First-principles data

crystal; symmetry; system; method; result
Co3Cr2VTa6; Immm, orthorhombic; -; optB86b-vdW; "density of states within about 0.4 eV of the Fermi level 0.838 states/eV per atom; spin polarisation near the Fermi level 19.13 %; largest spin moment on one atom 0.855 μB"
Bi4Te3O4; Amm2, orthorhombic; keeping the Bi4Se3O4 lattice; DFT (r2SCAN); density of states within about 0.4 eV of the Fermi level 0.071 states/eV per atom
Al2Mn; P4/mmm, tetragonal; -; DFT (LDA); "density of states within about 0.4 eV of the Fermi level 0.741 states/eV per atom; spin polarisation near the Fermi level 12.36 %; largest spin moment on one atom 1.014 μB"
MnFePt2Ni4; C222; -; AM05; "density of states within about 0.4 eV of the Fermi level 1.265 states/eV per atom; spin polarisation near the Fermi level -17.72 %; largest spin moment on one atom 3.213 μB"